Compound, Symmetry, Theory, Remark, Mixing energy relative to CdSe and HgSe in the F-43m structure [meV atom⁻¹]
Cd3HgSe4, P-43m, DFT-LDA, doubtful: it includes the strain energy of another functional's geometry, 3.313